Computed values

β-GaS by r²SCAN => cohesive energy 3.66 eV per atom